Computed values

* an O vacancy with added N near the interface of amorphous Al2O3 on ZnO(11-20), 0.5 Å into the amorphous Al2O3 from interface 1: TASK (remark: one site in one model; a metastable level in HSE06; the glass itself may hold the carrier; the defect moves or rebonds away from this site; includes a wider rearrangement of the stack; the same calculation in HSE06 missed its lab check) +5/+4 trap level above the ZnO valence band edge 0.08 eV